{"formula": "Y2MgPd2", "sg": "P4/mbm", "xc": "GGA-PBE", "D_calc [g/cc]": 6.11, "E_hull (compound itself excluded from the hull) [meV atom⁻¹]": 5, "cohesive energy [eV atom⁻¹]": 4.23, "DOS at the Fermi level [per eV per atom]": 0.75}